Simulation summary

Within DFT (r2SCAN), an O atom (bonded to 1 In, 1 Ga and 2 Zn at 1.87 to 2.48 Å) in a-InGaZnO4 at a low density of 5.53 g/cm³ (no defects, quench #2) (remark: such values missed their lab check; a learned potential made the glass) is found to have a C_Q(¹⁷O) of 3.30 MHz and an asymmetry ηQ of the quadrupole coupling tensor of 0.17.